At the ωB97X-D3(BJ) level, gaseous Ta(NMe2)4⁻ (singlet, anion of: tetrakis(dimethylamido)tantalum) (remark: the ion is at best metastable) shows a Ta-N distance (center to ligand) of 2.076 Å, a smallest N-Ta-N angle of 90 degrees and a largest N-Ta-N angle of 180 degrees. At the ωB97X-D3(BJ) level, the gas-phase silylation Ta((CH3)3CN)(N(CH3)2)3 + SiH4 → Ta((CH3)3CN)(N(CH3)2)2(SiH3) + HN(CH3)2 shows a Ta-N distance (reacting bond in the first reactant) of 2.00 Å, a Ta-N Mayer bond order (reacting bond in the first reactant) of 1.06, a Hirshfeld charge on the Ta in the first reactant of 0.67 e, a H-Si distance (reacting bond in the second reactant) of 1.48 Å and a H-Si Mayer bond order (reacting bond in the second reactant) of 0.96. According to B3LYP-D4/C-PCM, the second transition state in the aqueous cleavage of the Ta-N bond of TaO(OH)2-NHTaO(OH)2 (a cluster model of the oxidised surface of a nitride of Ta) by H2O2 (keeping its O-O bond) (3 further explicit waters, etchant at 1 mol/L, a path on which the metal first binds the new group; at this point: 2 H transfers) has a Ta-N distance (bond to the leaving group) of 2.304 Å and a magnitude of the imaginary frequency of 278 cm-1. At the ωB97X-D3(BJ) level, gaseous Ta(NtBu)F2⁻ (singlet, anion of: (tert-butylimido)difluorotantalum) shows a Ta-N distance of 1.785 Å, a Ta-F distance (center to ligand) of 1.924 Å, a F-Ta-F angle of 126 degrees and a F-Ta-N angle of 117 degrees. According to B3LYP-D4/C-PCM, the transition state in the aqueous cleavage of the Ta-N bond of TaO(OH)2-NHTaO(OH)2 (a cluster model of the oxidised surface of a nitride of Ta) by acid hydrolysis with H3O⁺ (3 further explicit waters, etchant at 1 mol/L, hydrolysis; at this point: Ta-N breaks) has a Ta-N distance (bond to the leaving group) of 3.484 Å and a magnitude of the imaginary frequency of 68 cm-1.